optB88-vdW//rev-vdW-DF2 gives Cu2P7 [C2/m] (remark: not checked against measurements) a ΔHf(298 K) from Cu(s) and P(s, black), harmonic approximation of -0.115 eV/atom.

rev-vdW-DF2 gives palladium tetrafluoride [No. 43] (remark: not checked against measurements; counts from a falsely ferromagnetic state of an element) a heat of formation at 298 K from solid palladium and F2 gas at 1 bar, with harmonic phonons of -1.232 eV/atom.